First-principles data

Compound; System; Theory; Remark; Binding energy of the Mo 3d5/2 photoemission line (zero at the Fermi level, calibrated using one measured line) [eV]; Mo 3d5/2 chemical shift referenced to the substrate's own Mo 3d5/2 line [eV]; Mo 3d5/2 XPS shift due to initial-state effects, measured from the substrate's own peak [eV]; Final-state relaxation term in BE(Mo 3d5/2) − BE(substrate Mo 3d5/2) [eV]
bare Mo(110); "surface Mo atom (bonded to 10 Mo, and to B of the adsorbate; level with the adsorbate-free surface's top heavy atom) beside the adsorbed product of the step BCl3 → BCl2* + Cl*, coverage 0.89 per nm²"; r²SCAN ΔSCF on r²SCAN+rVV10 geometries; "its lab check passed, but had no case like this; the product may have lower forms"; 227.53; -0.36; -0.31; -0.05